Calculated properties

compound & symmetry & system & theory & remark & result \\
\hline
zirconium titanium vanadium nitride (Zr₂TiVN₄) & R3m & (11-20) surface plane, 7.7-Å-thick slab & r2SCAN & - & E_surf 2.5 J/m² \\
Pb₄GeSe₅ (110) & I4 & 13.4-Å-thick slab & LDA & doubtful: it includes the strain energy of another functional's geometry & E_surf 0.4 J/m² \\
intermetallic Au₂Cu₁₃ (010) & P-1 & 10.8-Å-thick slab & PBEsol & - & E_vac − EF 4.7 eV \\
BaCdS2 & Pnma & - & TASK & - & calculated VBM–CBM gap 3.0 eV \\